First-principles data

crystal, space group, system, theory, remark, result
GeCO2Cl, C2/m, on the lattice of PbCO2Cl, r²SCAN, -, mean distance to the nearest neighbour 1.629 Å; mean distance from the Ge site to its 4 nearest neighbours 2.327 Å
tetragonal Ca2CdNSb, P4/mmm, lattice fixed to that of Ca2ZnNSb, r²SCAN, -, mean distance to the nearest neighbour 2.444 Å; mean distance from the Cd site to its 2 nearest neighbours 2.011 Å
monoclinic In2AlGaAs2Sb2, Pm, lattice fixed to that of In2AlGaP2Sb2, r²SCAN, -, mean distance to the nearest neighbour 2.532 Å; mean distance from the As site to its 4 nearest neighbours 2.546 Å
tetragonal HfV2N, P4/nmm, lattice fixed to that of HfTa2N, r²SCAN, doubtful: two programs disagree under PBEsol, mean distance to the nearest neighbour 2.397 Å
triclinic Sr2Si3GeO10, P-1, lattice fixed to that of Ca2Si3GeO10, r²SCAN, -, mean distance to the nearest neighbour 1.743 Å; mean distance from the Sr site to its 7 nearest neighbours 2.439 Å
AgAu, Pmma, on the lattice of PdAu, r²SCAN, -, mean distance to the nearest neighbour 2.807 Å; mean distance from the Ag site to its 12 nearest neighbours 2.845 Å
NaK2Br3, I4/mmm, on the lattice of NaK2Cl3, r²SCAN, -, mean distance to the nearest neighbour 2.962 Å; mean distance from the Br site to its 6 nearest neighbours 3.055 Å
orthorhombic In3P2Sb, Imm2, lattice fixed to that of In3P2As, r²SCAN, -, mean distance to the nearest neighbour 2.542 Å; mean distance from the Sb site to its 4 nearest neighbours 2.740 Å
monoclinic BaMnSO, P21/m, lattice fixed to that of BaCoSO, HSE06, -, mean distance to the nearest neighbour 2.303 Å; mean distance from the Mn site to its 2 nearest neighbours 1.981 Å
TiCr2, Fd-3m, +3.38% shear strain between [001] and [110], r²SCAN, -, mean distance to the nearest neighbour 2.524 Å; shortest distance from Cr to its first shell of neighbours 2.384 Å; longest distance from Cr to its first shell of neighbours 2.441 Å
hexagonal yttrium(III) oxide, P-3m1, "[1-100] axis strained by +2.25%, remaining dimensions unchanged", r²SCAN, -, mean distance to the nearest neighbour 2.288 Å; shortest distance from Y to its first shell of neighbours 2.217 Å; longest distance from Y to its first shell of neighbours 2.623 Å
tetragonal BaTeSe2, P4mm, "+2% biaxial strain in (001), no Poisson relaxation", r²SCAN, -, mean distance to the nearest neighbour 2.999 Å; shortest distance from Se to its first shell of neighbours 2.832 Å; longest distance from Se to its first shell of neighbours 2.832 Å
Rb2OsO2F4, C2/m, +2.25% shear strain between [010] and [100], r²SCAN, -, mean distance to the nearest neighbour 2.112 Å; shortest distance from Rb to its first shell of neighbours 2.932 Å; longest distance from Rb to its first shell of neighbours 3.275 Å
orthorhombic ZrPt2, Immm, lattice fixed to that of NbPt2, r²SCAN, -, mean distance to the nearest neighbour 2.807 Å; mean distance from the Zr site to its 12 nearest neighbours 2.819 Å
wurtzite cadmium selenide, P63mc, "[1-100] axis strained by +2%, remaining dimensions unchanged", r²SCAN, -, mean distance to the nearest neighbour 2.674 Å; shortest distance from Cd to its first shell of neighbours 2.674 Å; longest distance from Cd to its first shell of neighbours 2.680 Å
rhombohedral Sb2B3P4As, R3m, lattice fixed to that of Al2B3P4As, r²SCAN, -, mean distance to the nearest neighbour 2.072 Å; mean distance from the Sb site to its 4 nearest neighbours 2.460 Å
Co2FeSi, Fm-3m, "-3.6% uniaxial strain along [001], other dimensions held", r²SCAN, -, mean distance to the nearest neighbour 2.396 Å; shortest distance from Si to its first shell of neighbours 2.396 Å; longest distance from Si to its first shell of neighbours 2.396 Å
tetragonal Al4PAs2Sb, P-42m, lattice fixed to that of Ga4PAs2Sb, r²SCAN, -, mean distance to the nearest neighbour 2.447 Å; mean distance from the Al site to its 4 nearest neighbours 2.484 Å
tetragonal SrMgSi3, I-4m2, lattice fixed to that of SrMgAl3, r²SCAN, -, mean distance to the nearest neighbour 2.863 Å; mean distance from the Si site to its first shell of neighbours 2.728 Å
trigonal LuInW2O8, P-3m1, lattice fixed to that of ScInW2O8, HSE06, -, mean distance to the nearest neighbour 1.899 Å; mean distance from the Lu site to its 6 nearest neighbours 2.190 Å
cooperite (platinum monosulfide), -, +0.75% [001]/[100] shear strain, r²SCAN, -, mean distance to the nearest neighbour 2.321 Å; shortest distance from Pt to its first shell of neighbours 2.321 Å; longest distance from Pt to its first shell of neighbours 2.323 Å
trigonal sodium hexafluorostannate, P-31m, lattice fixed to that of Na2TiF6, r²SCAN, -, mean distance to the nearest neighbour 2.025 Å; mean distance from the Sn site to its 6 nearest neighbours 1.969 Å
tetragonal TaNi2Cu, I-4m2, lattice fixed to that of ZrNi2Cu, r²SCAN, -, mean distance to the nearest neighbour 2.590 Å; mean distance from the Ta site to its 12 nearest neighbours 2.659 Å
WAs2, P6422, on the lattice of TaAs2, GGA-PBEsol, -, mean distance to the nearest neighbour 2.775 Å; mean distance from the W site to its 10 nearest neighbours 2.793 Å
tetragonal Zn4Cu, I4/mmm, lattice fixed to that of Pt4Cu, r²SCAN, -, mean distance to the nearest neighbour 2.686 Å; mean distance from the Zn site to its 12 nearest neighbours 2.757 Å
monoclinic Mg3Nb2O8, C2/m, "[001] axis strained by -4.5%, remaining dimensions unchanged", HSE06, -, mean distance to the nearest neighbour 1.881 Å; shortest distance from Nb to its first shell of neighbours 1.820 Å; longest distance from Nb to its first shell of neighbours 1.896 Å
orthorhombic ScYN2, Cmmm, lattice fixed to that of ScInN2, GGA-PBEsol, -, mean distance to the nearest neighbour 2.228 Å; mean distance from the Y site to its 6 nearest neighbours 2.305 Å
trigonal Ga6N2P3As, P3m1, "+3% biaxial strain in (0001), no Poisson relaxation", r²SCAN, -, mean distance to the nearest neighbour 2.199 Å; shortest distance from N to its first shell of neighbours 1.951 Å; longest distance from N to its first shell of neighbours 2.242 Å
orthorhombic Mn2SnS4, Cmmm, +1.5% [010]/[100] shear strain, HSE06, -, mean distance to the nearest neighbour 2.564 Å; shortest distance from Sn to its first shell of neighbours 2.537 Å; longest distance from Sn to its first shell of neighbours 2.556 Å
orthorhombic TaNb, Cmme, lattice fixed to that of TaW, r²SCAN, -, mean distance to the nearest neighbour 2.778 Å; mean distance from the Nb site to its 14 nearest neighbours 2.981 Å
tetragonal TaNbCo6Al4, I4/mmm, "-2.25% biaxial strain in (001), no Poisson relaxation", r²SCAN, -, mean distance to the nearest neighbour 2.440 Å; shortest distance from Ta to its first shell of neighbours 2.642 Å; longest distance from Ta to its first shell of neighbours 2.721 Å
orthorhombic LuCN2F, Cmcm, lattice fixed to that of LaCN2F, r²SCAN, -, mean distance to the nearest neighbour 1.687 Å; mean distance from the Lu site to its 9 nearest neighbours 2.615 Å